When SrHOCl [P63mc] (+2.25% biaxial strain in the (11-20) plane, other dimensions held) is calculated with r²SCAN (remark: doubtful), the hole conductivity effective mass (directional harmonic mean) is 2.215 mₑ.
We ran r²SCAN on Ni2In-type MnFeGe ([11̄00] axis strained uniaxially by +3%) (remark: doubtful: the cells may differ in a second way, such as a distortion that only some of them made, so their differences needn't come from the stated change) and found that its minimum first-shell distance around Mn is 2.603 Å.
We ran PBEsol on KLi3H4Se4 [P2] and found that its formation energy per atom is -0.61 eV per atom.
We ran PET-OMat-S (machine-learned potential) on NaYCo4O8 [F-43m] (-2% biaxial strain in the (001) plane) and found that its E_strain is 2.727 meV per atom and its mean biaxial stress (tension positive) is -2.413 GPa.
When Ge1 Sc4 Se3 [P2/c] ((001) in-plane biaxial strain of -2%) is calculated with PET-MAD-S 1.6 (machine-learned potential), the cell volume per atom is 20.2 Å³ per atom.
We ran HSE06 on Cd5 Fe1 Y1 [P4/mmm] ((110) in-plane biaxial strain of -0.8%) (remark: not the ground state) and found that its average DOS within approximately ±0.4 eV of the Fermi level is 0.447 states/eV per atom and its largest local spin magnetic moment μ_spin is 3.132 Bohr magnetons.
When Cd2SiGeP3As [P1] is calculated with r²SCAN, the cell volume per atom is 22.5 Å³ per atom.
When Ta2IrNi8 [C2/m] (+1.5% biaxial strain in the (001) plane) is calculated with optPBE-vdW, the average DOS within approximately ±0.4 eV of the Fermi level is 1.010 states/eV per atom.
When As1 K1 Sn1 [P6₃mc] (using the KSnSb cell parameters) is calculated with r²SCAN (remark: doubtful), the conduction-band effective mass is 0.25 mₑ.
We ran PBEsol on Ti2Nb3MoC4 [P3m1] and found that its a-axis length is 3.074 Å, its lattice parameter c is 15.19 Å, its ρ_calc is 6.924 g cm⁻³ and its average nearest-neighbor distance ⟨dNN⟩ is 2.125 Å.
When La3 N6 V2 [I4/mmm] is calculated with PET-OMat-S (machine-learned potential), the formation energy per atom is -1.36 eV per atom.
We ran PBEsol on IrPtNi3Al5 [P4mm] and found that its cell volume per atom is 12.6 Å³ per atom.